## trigonal Sc₃SiTe₂ (space group P3̄m1)
r2SCAN results
volume: 24 A^3/atom

## tetragonal AlB₂ (space group I4₁/amd)
r2SCAN, from the Fermi surface results
average plasma frequency: 7.85 eV